At the DFT (PBEsol) level, InBN2 [No. 115] shows a lowest optical phonon frequency at Γ (imaginary shown as negative) of 242.7 cm⁻¹.
According to DFT (PBEsol), Pb3Ti2SnO9 [No. 99] has a ΔE_f of -2.08 eV/atom.